Relaxed structures from a DFT study of interstitial H in amorphous Al-Sn-Zn oxide (Al:Sn:Zn = 1:2:4)

They can include metastable forms and reference structures, such as a clean host or a free molecule. Learned potentials proposed many of the starting structures, and made any amorphous part.

A periodic cell (Al10HO95Sn20Zn40, charge +1), relaxed in r2SCAN:
166
Lattice="12.6498 0 0 0 12.6498 0 0 0 12.6498" pbc="T T T"
O 7.394 6.038 0.047
O 12.09 0.576 0.055
O 10.116 8.075 0.137
O 5.404 11.066 0.097
Zn 5.532 3.15 0.266
O 4.376 6.907 0.295
O 5.47 1.256 0.497
O 1.805 6.035 0.498
O 12.431 3.648 0.705
O 2.961 9.295 0.73
Al 3.704 10.907 0.674
O 9.87 5.023 0.806
Sn 9.909 10.106 0.857
O 7.498 3.414 0.96
O 1.402 11.422 1.089
Sn 0.798 9.53 1.238
Sn 3.469 5.336 1.289
O 8.082 9.298 1.473
O 10.173 2.104 1.627
Zn 10.227 6.854 1.631
O 2.008 1.276 1.672
Zn 8.261 1.849 1.824
Zn 6.934 5.279 1.805
Zn 4.399 8.127 1.798
Zn 11.189 0.313 1.869
O 5.189 4.385 1.944
O 11.576 9.521 2.014
O 9.707 11.745 1.987
Zn 1.185 3.007 2.084
Sn 10.919 3.996 2.211
Zn 5.239 0.573 2.29
O 3.848 11.669 2.335
O 11.561 5.887 2.672
O 5.533 9.3 2.692
O 7.169 0.656 2.807
O 2.647 4.104 2.776
O 3.39 6.83 2.891
Sn 1.923 12.245 2.894
O 6.43 6.665 3.013
Sn 7.341 8.441 3.123
O 12.639 0.066 3.231
O 9.072 7.238 3.207
O 1.37 9.612 3.187
Zn 8.224 11.661 3.226
O 12.332 3.102 3.375
Zn 4.477 3.415 3.434
O 9.41 4.153 3.633
Zn 4.708 10.563 3.9
O 4.732 1.644 3.968
Zn 2.492 8.221 4.043
Zn 12.162 9.627 3.967
Zn 2.793 5.439 4.193
Zn 12.417 6.526 4.219
O 7.739 9.982 4.312
O 10.348 1.181 4.474
Sn 12.335 1.527 4.615
Sn 9.414 5.912 4.686
Zn 5.857 6.038 4.73
O 10.58 10.491 4.714
Zn 6.487 1.001 4.773
O 2.578 12.162 4.786
Zn 9.178 2.653 4.895
O 1.553 6.671 4.963
O 11.467 8.092 4.987
O 5.615 11.813 5.003
O 4.497 4.667 5.098
Zn 3.303 1.279 5.211
O 1.534 2.108 5.164
O 3.646 9.319 5.194
O 8.219 12.466 5.166
O 7.619 5.388 5.546
O 11.238 5.549 5.577
Sn 10.125 12.138 5.674
Al 10.087 9.108 5.777
O 7.45 2.38 5.898
O 6.195 7.593 5.864
H 0.199 11.113 5.938
O 9.098 7.566 5.983
O 0.601 10.189 5.959
Zn 2.527 10.657 6.037
O 12.191 12.543 5.976
Sn 7.107 10.998 6.088
O 12.07 2.434 6.547
O 9.583 3.732 6.525
Zn 4.785 8.641 6.6
O 8.98 10.406 6.73
Al 1.381 2.844 6.791
Al 4.283 4.238 6.838
Zn 1.719 6.178 6.844
Al 7.576 7.112 6.84
O 3.257 2.785 6.865
Zn 11.54 7.158 6.897
Sn 7.704 3.987 7.198
Sn 11.358 4.261 7.216
O 0.767 4.478 7.177
O 10.015 0.521 7.41
Zn 8.171 1.15 7.442
O 11.031 9.053 7.39
O 5.827 10.185 7.439
O 6.682 0.007 7.461
O 3.432 5.61 7.483
Sn 12.008 0.759 7.835
O 5.721 3.881 7.903
O 0.677 7.457 7.904
Sn 0.295 9.515 7.916
O 7.751 5.779 8.049
O 2.266 10.097 8.055
O 1.191 1.759 8.274
O 10.849 5.914 8.279
O 7.842 8.29 8.259
O 3.651 12.609 8.364
O 4.807 8.037 8.483
O 0.045 11.606 8.453
Zn 3.365 1.804 8.619
Zn 9.489 9.574 8.587
O 8.375 2.627 8.768
Sn 5.486 11.843 8.831
Zn 9.132 6.717 9.035
O 11.247 3.358 9.131
Zn 3.919 6.431 9.13
Zn 2.077 11.813 9.148
Zn 3.292 9.103 9.365
Sn 6.344 9.069 9.354
O 7.293 10.892 9.615
Al 5.492 4.045 9.741
Zn 1.013 6.422 9.682
O 10.081 11.103 9.657
O 11.433 0.959 9.814
Al 9.87 2.043 9.825
O 3.947 3.147 9.836
Zn 0.398 2.779 9.88
O 12.522 9.476 9.884
O 4.721 10.304 9.939
O 9.845 8.223 10.125
Zn 10.884 5.047 10.155
O 5.23 5.664 10.221
O 2.583 7.493 10.199
O 5.668 0.479 10.411
Zn 7.164 1.721 10.356
O 1.389 4.535 10.436
Sn 11.868 11.488 10.435
O 8.762 0.705 10.468
Al 8.646 11.601 10.522
O 9.118 5.637 10.71
O 1.121 11.946 10.824
O 12.11 6.355 10.95
O 6.663 3.46 10.977
Al 2.738 3.531 11.083
O 6.794 8.374 11.223
O 1.683 2.105 11.274
O 9.867 3.021 11.341
Sn 11.535 8.34 11.261
Zn 8.576 7.451 11.647
Zn 5.82 6.652 11.719
Al 5.067 0.02 12.002
Sn 8.473 4.362 12.104
O 11.415 10.36 12.086
O 8.594 10.845 12.092
Zn 2.52 7.601 12.152
O 3.342 12.305 12.215
Zn 0.377 5.168 12.294
O 0.587 8.312 12.392
Sn 1.47 0.482 12.452
Zn 11.207 2.262 12.511
O 3.713 3.926 12.461
Zn 6.925 9.942 12.615

A periodic cell (Al10HO95Sn20Zn40, charge +1), relaxed in HSE06:
166
Lattice="12.6498 0 0 0 12.6498 0 0 0 12.6498" pbc="T T T"
O 7.398 6.033 0.032
O 12.107 0.598 0.078
O 10.126 8.087 0.143
O 5.383 11.066 0.096
Zn 5.528 3.148 0.245
O 4.386 6.904 0.296
O 5.452 1.253 0.483
O 1.819 6.056 0.51
O 12.417 3.673 0.714
O 2.962 9.302 0.742
Al 3.686 10.919 0.685
O 9.853 5.015 0.828
Sn 9.907 10.121 0.839
O 7.496 3.411 0.937
O 1.422 11.421 1.12
Sn 3.477 5.342 1.284
Sn 0.812 9.529 1.257
O 8.091 9.306 1.465
O 2.01 1.301 1.637
O 10.176 2.119 1.645
Zn 10.224 6.849 1.636
Zn 8.261 1.855 1.807
Zn 6.921 5.295 1.786
Zn 4.394 8.127 1.799
Zn 11.193 0.316 1.878
O 5.191 4.388 1.929
O 11.578 9.573 1.978
O 9.707 11.745 1.976
Zn 1.172 3.028 2.076
Sn 10.917 4.004 2.226
Zn 5.254 0.576 2.28
O 3.848 11.686 2.337
O 11.566 5.883 2.674
O 5.547 9.29 2.686
O 7.175 0.662 2.805
O 2.656 4.103 2.754
O 3.421 6.806 2.894
Sn 1.946 12.327 2.871
O 6.47 6.67 3.029
Sn 7.355 8.448 3.107
O 0.016 0.105 3.23
O 9.082 7.252 3.221
O 1.327 9.477 3.186
Zn 8.227 11.66 3.224
O 12.325 3.099 3.378
Zn 4.486 3.422 3.427
O 9.43 4.172 3.654
Zn 12.123 9.595 3.939
Zn 4.72 10.556 3.893
O 4.729 1.649 3.964
Zn 2.497 8.175 4.057
Zn 2.804 5.417 4.184
Zn 12.405 6.51 4.24
O 7.735 9.969 4.311
O 10.357 1.185 4.487
Sn 12.333 1.535 4.624
Sn 9.412 5.93 4.693
Zn 5.882 6.028 4.737
O 10.579 10.493 4.728
Zn 6.492 0.998 4.768
O 2.568 12.18 4.756
Zn 9.193 2.668 4.91
O 1.553 6.625 4.966
O 11.442 8.081 4.989
O 5.638 11.801 4.997
O 4.504 4.661 5.103
Zn 3.301 1.293 5.217
O 1.523 2.115 5.173
O 3.645 9.315 5.188
O 8.233 12.455 5.163
O 7.644 5.375 5.556
O 11.212 5.544 5.598
Sn 10.133 12.142 5.668
Al 10.079 9.111 5.786
O 7.456 2.381 5.905
O 6.193 7.561 5.892
H 0.18 11.102 5.94
O 9.095 7.563 5.997
O 0.588 10.189 5.969
Zn 2.501 10.648 5.99
O 12.188 12.551 5.975
Sn 7.12 10.999 6.086
O 12.062 2.43 6.557
O 9.586 3.706 6.563
Zn 4.806 8.651 6.593
O 8.975 10.397 6.725
Al 1.368 2.838 6.799
Al 4.282 4.236 6.84
O 3.251 2.784 6.865
Zn 1.707 6.161 6.852
Al 7.579 7.099 6.854
Zn 11.518 7.158 6.909
Sn 7.708 3.977 7.205
Sn 11.35 4.253 7.232
O 0.749 4.465 7.19
O 10.018 0.503 7.398
Zn 8.177 1.145 7.441
O 11.034 9.055 7.391
O 5.85 10.184 7.431
O 3.425 5.598 7.488
O 6.689 12.643 7.463
Sn 11.998 0.756 7.83
O 5.723 3.877 7.9
O 0.67 7.46 7.898
Sn 0.293 9.509 7.914
O 7.754 5.761 8.051
O 2.248 10.095 8.056
O 1.181 1.748 8.27
O 10.847 5.902 8.286
O 7.84 8.272 8.277
O 0.035 11.605 8.442
O 3.664 12.609 8.386
O 4.814 8.051 8.485
Zn 3.372 1.807 8.614
Zn 9.488 9.566 8.587
O 8.37 2.616 8.771
Sn 5.496 11.84 8.829
Zn 9.127 6.705 9.045
O 11.25 3.361 9.147
Zn 3.935 6.44 9.12
Zn 2.068 11.813 9.136
Zn 3.299 9.107 9.35
Sn 6.348 9.074 9.348
O 7.294 10.886 9.612
O 10.07 11.103 9.647
Al 5.49 4.046 9.739
Zn 1.015 6.446 9.7
O 11.419 0.947 9.797
Al 9.867 2.04 9.833
O 3.945 3.151 9.838
Zn 0.413 2.789 9.866
O 12.508 9.476 9.872
O 4.736 10.305 9.921
O 9.855 8.216 10.135
Zn 10.896 5.063 10.158
O 5.237 5.662 10.212
O 2.595 7.497 10.199
O 5.671 0.461 10.412
Zn 7.161 1.716 10.364
Sn 11.859 11.475 10.403
O 8.761 0.702 10.472
O 1.388 4.536 10.451
Al 8.644 11.602 10.517
O 9.129 5.63 10.723
O 1.094 11.954 10.816
O 6.657 3.459 10.97
O 12.116 6.379 10.961
Al 2.736 3.53 11.085
O 6.795 8.379 11.208
O 1.688 2.101 11.27
Sn 11.533 8.357 11.269
O 9.852 3.011 11.351
Zn 8.585 7.456 11.649
Zn 5.822 6.658 11.707
Al 5.05 0.012 11.995
O 11.38 10.372 12.048
Sn 8.479 4.363 12.108
O 8.585 10.856 12.09
Zn 2.524 7.615 12.154
O 3.323 12.301 12.211
Zn 0.394 5.185 12.307
Sn 1.459 0.48 12.437
O 0.586 8.355 12.39
Zn 11.201 2.275 12.534
O 3.706 3.938 12.457
Zn 6.917 9.953 12.604

A periodic cell (Al10HO95Sn20Zn40, net moment 1 μB), relaxed in r2SCAN:
166
Lattice="12.6498 0 0 0 12.6498 0 0 0 12.6498" pbc="T T T"
O 7.409 6.042 0.045
O 12.095 0.585 0.07
O 10.133 8.116 0.135
O 5.345 11.027 0.148
Zn 5.546 3.124 0.276
O 4.393 6.906 0.325
O 5.442 1.23 0.508
O 1.824 6.051 0.558
O 12.441 3.668 0.7
Al 3.618 10.899 0.747
O 9.878 5.051 0.787
Sn 9.915 10.174 0.837
O 7.518 3.402 0.944
O 2.958 9.243 0.875
O 1.469 11.33 1.145
Sn 3.502 5.324 1.317
Sn 0.768 9.422 1.347
O 8.095 9.334 1.463
O 2.041 1.273 1.634
O 10.182 2.158 1.625
Zn 10.222 6.893 1.614
Zn 8.284 1.845 1.828
Zn 6.972 5.275 1.807
Zn 11.159 0.355 1.881
O 5.237 4.362 1.94
Zn 4.41 8.093 1.871
O 9.64 11.839 1.939
O 11.555 9.727 2.016
Zn 1.18 2.988 2.065
Sn 10.929 4.047 2.204
Zn 5.222 0.57 2.314
O 3.827 11.688 2.392
O 11.529 5.939 2.679
O 5.561 9.295 2.716
O 7.162 0.684 2.816
O 2.686 4.034 2.752
Sn 1.879 12.316 2.941
O 3.544 6.7 2.984
O 6.477 6.67 3.003
O 1.02 8.496 3.112
Sn 7.375 8.456 3.114
O 12.637 0.345 3.152
O 9.091 7.268 3.198
Zn 8.213 11.677 3.23
O 12.359 3.239 3.39
Zn 4.546 3.411 3.439
O 9.409 4.202 3.62
H 0.927 10.756 3.619
Zn 4.727 10.579 3.9
O 4.747 1.647 4
Zn 12.536 6.715 4.074
Zn 2.761 5.296 4.212
Zn 2.591 8.069 4.17
Zn 12.372 9.679 4.207
O 7.803 9.984 4.314
O 10.351 1.268 4.449
Sn 12.334 1.666 4.631
Sn 9.458 5.95 4.683
Zn 5.836 6.059 4.702
O 10.646 10.515 4.717
Zn 6.51 1.013 4.78
O 2.611 12.262 4.839
Zn 9.166 2.708 4.877
O 11.408 8.137 4.926
O 1.591 6.525 5.024
O 5.681 11.814 4.98
O 4.54 4.632 5.119
O 3.654 9.355 5.149
O 1.549 2.238 5.173
O 8.273 12.478 5.164
Zn 3.309 1.369 5.264
O 7.634 5.43 5.545
O 11.29 5.636 5.582
Sn 10.21 12.2 5.616
Al 10.057 9.149 5.764
O 7.469 2.401 5.897
O 6.167 7.6 5.86
O 0.78 9.738 5.908
O 12.241 12.646 5.913
O 9.087 7.594 5.965
Zn 2.422 10.697 5.965
Sn 7.15 11.014 6.093
O 9.602 3.802 6.496
O 12.077 2.505 6.569
Zn 4.779 8.693 6.588
O 8.991 10.403 6.728
Al 1.393 2.891 6.831
Al 7.566 7.103 6.809
O 3.276 2.797 6.899
Al 4.318 4.24 6.858
Zn 1.74 6.175 6.906
Zn 11.563 7.179 6.893
Sn 7.722 4.004 7.196
Sn 11.37 4.317 7.231
O 0.778 4.497 7.291
O 10.044 0.532 7.375
Zn 8.206 1.153 7.436
O 11.033 9.04 7.36
O 5.838 10.206 7.426
O 6.701 0.026 7.462
O 3.468 5.602 7.516
Sn 12.041 0.765 7.791
Sn 0.332 9.503 7.838
O 5.745 3.867 7.923
O 7.731 5.791 8.05
O 0.68 7.42 7.964
O 2.292 10.132 8.074
O 7.835 8.289 8.242
O 1.206 1.77 8.279
O 10.824 5.951 8.287
O 0.055 11.605 8.393
O 3.673 12.634 8.392
O 4.8 8.058 8.471
Zn 9.505 9.56 8.565
Zn 3.369 1.816 8.651
O 8.408 2.645 8.746
Sn 5.5 11.85 8.831
Zn 9.108 6.734 9.033
Zn 2.087 11.813 9.135
O 11.253 3.398 9.151
Zn 3.942 6.45 9.152
Sn 6.347 9.071 9.346
Zn 3.288 9.115 9.375
O 7.296 10.893 9.593
O 10.066 11.115 9.6
Zn 1.035 6.434 9.71
O 11.447 0.972 9.773
Al 9.889 2.062 9.809
Al 5.505 4.052 9.753
O 12.514 9.478 9.82
Zn 0.397 2.778 9.89
O 3.956 3.16 9.859
O 4.736 10.308 9.942
O 9.839 8.233 10.125
Zn 10.9 5.091 10.156
O 5.264 5.675 10.23
O 2.616 7.501 10.243
O 5.682 0.448 10.448
O 8.773 0.71 10.43
Zn 7.169 1.707 10.377
Sn 11.868 11.47 10.353
O 1.4 4.541 10.481
Al 8.648 11.605 10.494
O 9.121 5.643 10.703
O 1.103 11.953 10.798
O 6.675 3.449 10.975
O 12.122 6.378 10.97
Al 2.741 3.521 11.109
O 6.799 8.383 11.22
Sn 11.546 8.375 11.243
O 1.691 2.089 11.278
O 9.864 3.006 11.347
Zn 5.827 6.668 11.739
Zn 8.591 7.469 11.653
O 11.361 10.385 12.002
Al 5.043 12.623 12.026
Sn 8.486 4.364 12.096
O 8.565 10.873 12.074
Zn 2.527 7.616 12.201
O 3.314 12.267 12.221
Zn 0.41 5.196 12.307
O 0.597 8.37 12.367
Sn 1.455 0.448 12.45
Zn 11.224 2.278 12.514
O 3.729 3.926 12.475
Zn 6.906 9.96 12.626

A periodic cell (Al10HO95Sn20Zn40, net moment 1 μB), relaxed in HSE06:
166
Lattice="12.6498 0 0 0 12.6498 0 0 0 12.6498" pbc="T T T"
O 12.126 0.634 0.064
O 7.394 6.053 0.052
O 5.403 11.092 0.095
Zn 5.54 3.164 0.249
O 10.156 8.127 0.16
O 4.379 6.933 0.334
O 5.477 1.268 0.475
O 1.83 6.057 0.54
O 12.402 3.709 0.693
O 2.927 9.354 0.744
Al 3.705 10.946 0.685
O 9.842 5.043 0.823
O 7.503 3.424 0.946
Sn 9.947 10.14 0.874
Sn 0.733 9.644 1.14
O 1.443 11.496 1.174
Sn 3.495 5.346 1.305
O 2.061 1.435 1.522
O 8.111 9.339 1.485
O 10.185 2.151 1.631
Zn 10.229 6.873 1.644
Zn 8.278 1.867 1.809
Zn 6.941 5.308 1.813
Zn 11.21 0.364 1.874
O 5.209 4.39 1.941
Zn 4.341 8.143 1.851
Zn 1.142 3.101 2.036
O 9.734 11.775 1.99
O 11.635 9.631 2.078
Sn 10.907 4.038 2.221
Zn 5.303 0.582 2.272
O 3.875 11.731 2.327
O 11.592 5.907 2.641
O 2.671 4.079 2.741
O 5.535 9.319 2.675
O 7.205 0.668 2.813
Sn 2.023 12.578 2.838
O 6.449 6.688 3.043
O 3.449 6.765 2.957
Sn 7.343 8.463 3.101
O 1.403 9.289 3.143
O 0.063 0.238 3.177
O 9.054 7.246 3.204
Zn 8.255 11.658 3.247
O 12.332 3.171 3.381
Zn 4.51 3.409 3.43
H 1.999 10.015 3.361
O 9.419 4.208 3.65
Zn 4.739 10.596 3.906
O 4.724 1.634 3.963
Zn 2.766 5.318 4.207
Zn 12.374 6.497 4.249
Zn 12.21 9.614 4.196
Zn 2.596 8.011 4.274
O 7.724 9.968 4.323
O 10.362 1.226 4.449
Sn 12.343 1.594 4.624
Zn 5.852 6.034 4.744
Sn 9.389 5.963 4.71
O 10.541 10.481 4.735
O 2.594 12.184 4.724
Zn 6.504 1.003 4.769
Zn 9.187 2.693 4.894
O 1.525 6.529 4.997
O 11.32 8.022 4.963
O 5.665 11.823 5.015
O 4.499 4.637 5.115
O 1.551 2.159 5.167
O 3.655 9.357 5.169
O 8.274 12.451 5.176
Zn 3.326 1.289 5.284
O 7.618 5.361 5.556
O 11.193 5.529 5.607
Sn 10.202 12.174 5.626
Al 10.011 9.106 5.798
O 7.456 2.378 5.895
O 6.118 7.531 5.947
O 0.703 9.769 5.872
O 12.217 12.609 5.928
O 9.015 7.566 6.006
Zn 2.375 10.67 5.965
Sn 7.139 11.014 6.109
O 12.071 2.462 6.556
O 9.58 3.688 6.572
Zn 4.784 8.709 6.623
Al 1.376 2.851 6.806
O 8.938 10.355 6.759
O 3.259 2.789 6.888
Al 4.287 4.24 6.858
Zn 1.699 6.148 6.907
Al 7.522 7.096 6.888
Zn 11.506 7.156 6.917
Sn 7.702 3.972 7.199
Sn 11.34 4.258 7.244
O 0.748 4.461 7.242
O 10.037 0.48 7.383
Zn 8.213 1.143 7.416
O 11 9.034 7.38
O 6.714 0.003 7.479
O 3.439 5.605 7.508
O 5.853 10.205 7.455
Sn 12.022 0.747 7.797
Sn 0.299 9.502 7.808
O 5.728 3.877 7.912
O 0.646 7.42 7.937
O 7.734 5.747 8.063
O 2.252 10.118 8.062
O 1.192 1.75 8.263
O 10.805 5.902 8.289
O 7.803 8.254 8.315
O 0.038 11.593 8.402
O 3.678 12.64 8.384
O 4.793 8.085 8.514
Zn 3.372 1.827 8.649
Zn 9.479 9.566 8.59
O 8.379 2.603 8.769
Sn 5.497 11.859 8.832
Zn 3.935 6.464 9.141
Zn 9.099 6.713 9.054
Zn 2.074 11.816 9.098
O 11.252 3.368 9.157
Zn 3.275 9.137 9.375
Sn 6.332 9.095 9.382
O 7.294 10.901 9.649
Al 5.508 4.078 9.747
Zn 1.016 6.464 9.705
O 10.073 11.085 9.674
O 11.428 0.937 9.77
Al 9.885 2.036 9.833
Zn 0.428 2.826 9.835
O 3.963 3.188 9.845
O 12.49 9.47 9.819
O 4.729 10.337 9.942
Zn 10.878 5.066 10.164
O 5.254 5.694 10.227
O 2.599 7.514 10.23
O 9.832 8.23 10.153
Zn 7.18 1.735 10.336
O 5.68 0.493 10.406
Sn 11.881 11.456 10.362
O 8.776 0.709 10.49
O 1.403 4.568 10.46
Al 8.656 11.611 10.538
O 9.118 5.656 10.736
O 1.112 11.945 10.798
O 6.676 3.48 10.971
O 12.102 6.381 10.959
Al 2.751 3.564 11.085
O 1.715 2.119 11.214
O 6.792 8.405 11.245
Sn 11.537 8.359 11.236
O 9.849 3.032 11.341
Zn 5.816 6.688 11.739
Zn 8.588 7.479 11.675
Al 5.064 0.033 11.986
Sn 8.469 4.377 12.109
O 11.479 10.387 12.097
O 8.632 10.867 12.112
Zn 2.525 7.625 12.184
O 3.335 12.32 12.204
Zn 0.398 5.224 12.306
Sn 1.468 0.511 12.384
O 0.58 8.335 12.381
Zn 11.207 2.303 12.517
O 3.725 3.964 12.457
Zn 6.944 9.982 12.624

A periodic cell (Al10HO95Sn20Zn40, charge -1), relaxed in r2SCAN:
166
Lattice="12.6498 0 0 0 12.6498 0 0 0 12.6498" pbc="T T T"
O 12.094 0.604 0.081
O 7.417 6.058 0.059
O 10.144 8.136 0.15
O 5.334 11.04 0.123
Zn 5.552 3.14 0.273
O 4.383 6.915 0.319
O 5.471 1.245 0.5
O 1.813 6.051 0.556
O 12.43 3.693 0.728
Al 3.592 10.937 0.721
O 9.894 5.048 0.789
Sn 9.922 10.19 0.843
O 2.968 9.256 0.889
O 7.526 3.421 0.964
O 1.516 11.342 1.038
Sn 3.494 5.334 1.32
Sn 0.811 9.447 1.374
O 8.085 9.368 1.465
O 2.026 1.257 1.649
O 10.172 2.155 1.637
Zn 10.173 6.879 1.591
Zn 8.274 1.84 1.828
Zn 6.972 5.292 1.825
Zn 11.172 0.351 1.893
O 5.236 4.373 1.931
Zn 4.396 8.1 1.876
O 9.632 11.854 1.938
O 11.594 9.812 2.028
Zn 1.184 2.973 2.077
Sn 10.901 4.032 2.238
Zn 5.216 0.578 2.304
O 3.85 11.715 2.366
O 5.543 9.319 2.704
O 7.157 0.677 2.81
O 2.686 4.041 2.756
O 11.361 5.944 2.837
O 3.525 6.704 2.969
O 6.432 6.687 3.002
Sn 1.877 12.259 2.951
O 9.031 7.3 3.139
O 0.97 8.378 3.07
Sn 7.341 8.474 3.102
O 12.633 0.309 3.174
Zn 8.203 11.672 3.23
O 12.357 3.228 3.388
Zn 4.548 3.417 3.428
H 1.308 10.631 3.453
O 9.398 4.226 3.65
Zn 4.709 10.607 3.895
O 4.758 1.663 3.992
Zn 12.596 6.792 4.015
Zn 2.796 5.31 4.221
Zn 2.56 8.092 4.157
Zn 12.288 9.626 4.152
O 7.772 9.991 4.312
O 10.36 1.283 4.462
Sn 12.353 1.656 4.634
Sn 9.613 6.065 4.621
Zn 5.913 6.014 4.719
O 10.614 10.504 4.72
Zn 6.509 1.015 4.774
Zn 9.179 2.74 4.893
O 11.284 8.009 4.913
O 2.63 12.312 4.863
O 1.604 6.518 5.035
O 5.681 11.821 4.985
O 4.563 4.625 5.125
O 3.645 9.359 5.132
O 1.553 2.273 5.176
O 8.276 12.481 5.163
Zn 3.32 1.392 5.269
O 7.721 5.437 5.556
O 11.312 5.535 5.64
Sn 10.214 12.198 5.604
Al 10.049 9.132 5.769
O 7.454 2.403 5.89
O 6.143 7.553 5.895
O 0.733 9.725 5.858
Zn 2.359 10.706 5.886
O 12.247 12.637 5.912
O 9.047 7.611 5.959
Sn 7.151 11.017 6.094
O 12.1 2.489 6.59
O 9.615 3.651 6.606
Zn 4.769 8.691 6.572
O 8.977 10.389 6.738
Al 1.394 2.885 6.848
Al 7.571 7.066 6.802
O 3.282 2.797 6.91
Al 4.326 4.238 6.864
Zn 1.731 6.144 6.909
Zn 11.58 7.151 6.859
Sn 7.733 4.006 7.185
Sn 11.364 4.292 7.268
O 10.044 0.508 7.373
Zn 8.218 1.164 7.415
O 0.783 4.478 7.358
O 11.032 9.023 7.355
O 5.84 10.198 7.423
O 6.716 0.022 7.468
O 3.468 5.592 7.524
Sn 12.037 0.756 7.789
Sn 0.33 9.496 7.803
O 5.75 3.865 7.929
O 0.681 7.414 7.952
O 7.727 5.773 8.073
O 2.278 10.127 8.059
O 1.218 1.752 8.294
O 10.822 5.949 8.304
O 7.834 8.266 8.254
O 0.045 11.594 8.376
O 3.683 12.636 8.403
O 4.786 8.059 8.467
Zn 9.503 9.552 8.557
Zn 3.376 1.815 8.661
O 8.381 2.615 8.787
Sn 5.505 11.848 8.829
Zn 9.114 6.736 9.033
Zn 2.084 11.81 9.113
O 11.257 3.394 9.195
Zn 3.938 6.453 9.156
Sn 6.342 9.064 9.336
Zn 3.276 9.12 9.361
O 7.295 10.887 9.597
O 10.063 11.108 9.592
Zn 1.03 6.441 9.699
O 11.438 0.96 9.768
Al 9.886 2.049 9.835
Al 5.512 4.059 9.757
O 12.518 9.474 9.806
Zn 0.402 2.774 9.892
O 3.962 3.165 9.868
O 4.735 10.305 9.934
O 9.846 8.236 10.139
Zn 10.902 5.106 10.168
O 5.263 5.681 10.236
O 2.61 7.507 10.244
Zn 7.182 1.72 10.343
Sn 11.87 11.463 10.336
O 5.702 0.46 10.434
O 8.783 0.7 10.47
O 1.404 4.554 10.486
Al 8.651 11.599 10.493
O 9.123 5.654 10.718
O 1.096 11.983 10.772
O 6.674 3.46 10.991
O 12.128 6.392 10.978
Al 2.743 3.53 11.112
O 6.796 8.387 11.219
Sn 11.56 8.391 11.25
O 1.681 2.11 11.291
O 9.853 3.004 11.367
Zn 8.593 7.493 11.646
Zn 5.828 6.677 11.747
O 11.356 10.396 11.994
Al 5.06 12.645 12.014
Sn 8.482 4.372 12.104
O 8.57 10.865 12.07
Zn 2.512 7.622 12.204
O 3.332 12.314 12.181
Zn 0.415 5.182 12.294
Sn 1.454 0.451 12.449
O 0.6 8.397 12.387
Zn 11.224 2.293 12.534
O 3.726 3.934 12.479
Zn 6.898 9.979 12.623
